DFT results

Q: What does HSE06 hybrid DFT give for La3Ni2O7 [I4/mmm]?
A: The theoretical energy gap is 0.00 eV.

Q: What does HSE06 hybrid DFT give for FER-type zeolite SiO2 [Immm]?
A: The theoretical energy gap is 7.48 eV.
Measurements on SiO2 (phase not stated) find a band gap of 9.0 eV (300 K).

Q: What does HSE06 hybrid DFT give for K2NpPuO6 [Fm-3m]?
A: The theoretical energy gap is 2.77 eV.

Task: estimate the HSE06 hybrid DFT result for C18H12Cl2N2O [P-1].
Answer: theoretical energy gap 3.09 eV

Q: What does r2SCAN+rVV10 give for TbSm3Li4Te8 [R-3m] (remark: 4f levels left out)?
A: The theoretical energy gap is 1.08 eV.

Task: estimate the r2SCAN meta-GGA result for Sr4N2F5 [Immm].
Answer: theoretical energy gap 0.00 eV

Task: estimate the HSE06 hybrid DFT result for CeMnO(AsO4) [C2/c].
Answer: theoretical energy gap 1.98 eV

Task: estimate the HSE06 hybrid DFT result for Y2CF2 [P-3m1].
Answer: theoretical energy gap 1.95 eV